- underdense amorphous InGaZnO4 of density 4.75 g/cm³, O atom (neighbours Ga at 1.82 Å (which has 4 O), In at 2.13 Å (5 O), In at 2.22 Å (5 O)), melt-quench model no. 2, without defects, 1 eV smearing, energy calibration from the experimental ZnO peak position: r²SCAN with half a core hole (remark: not checked against measurements; a learned potential made the glass) O K-edge absorption cross section at the 1st of 2 peaks 0.95 Mb, O K-edge XAS peak cross-section (peak 2 of 2) 1.03 Mb